- aluminum tantalate (AlTaO4) (#36): SCAN computed bandgap 3.69 eV
- NiRu2CoSi4 (#6): MS2 net spin moment 0.04 Bohr magnetons per atom
- FeTeS (P21/c): GGA-PBE (remark: doubtful) average DOS within approximately ±0.4 eV of the Fermi level 0.537 states/eV per atom
- Ga5AlP6 (#8), (100)-plane biaxial strain: -1%: GLLB-SC computed direct band gap 2.707 eV
- Na3Li3As2 (P3m1): HSE06@PBE computed direct band gap 1.305 eV
- Ni2CoIrSi4 (#6), (001)-plane biaxial strain: +3%: GGA-PBE average volume per atom 13.2 Å3/atom
- VSSe, free-standing 2D crystal, -1% equibiaxial in-plane strain: PET-OMat-S (machine-learned potential) frequency of the lowest Γ-point optical mode (negative values denote imaginary frequencies) 156.5 cm^-1
- MnCdTe2 (#8), +2.25% shear deformation between [100] and [010]: vdW-DF2 conduction-band effective mass 0.13 mₑ